Computed values

r²SCAN gives CaRuIr₂Ga₄ intermetallic [R3̄m] a unscreened plasma energy of free electrons of 3.85 eV, a least unscreened plasma energy over polarisations of 1.43 eV, a lowest plasmon of 18.09 eV, a sunlight absorbed by an opaque piece of 47 %, a daylight through a 10 nm film of 24 % and a width of hyperbolic range of 0.27 eV.